Calculated properties

- wurtzite AlN (space group P63mc), Mg on Al's site next to Y on Al's site, charge -1: DFT-r2SCAN (remark: such values missed their lab check, which had only other elements) initial-state Al 2p binding-energy shift from the perfect crystal (mean over 2 atoms 2.8 Å from the defect's centre, the lower in value of 2 sorts there) -0.71 eV, initial-state Al 2p binding-energy shift from the perfect crystal (one atom 2.8 Å from the defect's centre, the higher in value of 2 sorts there) -0.65 eV, initial-state Al 2p binding-energy shift from the perfect crystal (one atom 3.7 Å from the defect's centre) -0.26 eV, initial-state Al 2p binding-energy shift from the perfect crystal (mean over 2 atoms 4.1 Å from the defect's centre) -0.62 eV, initial-state Al 2p binding-energy shift from the perfect crystal (mean over 2 atoms 4.3 Å from the defect's centre) -0.56 eV
- B3 AlAs, Zn-for-Al substitution, in the q = -1 charge state: DFT-r2SCAN (remark: such values missed their lab check, which had only other elements; one k-point can split like atoms by about 0.3 eV) initial-state Al 2p binding-energy shift from the perfect crystal (mean over 12 atoms 4.0 Å from the defect's centre) -0.37 eV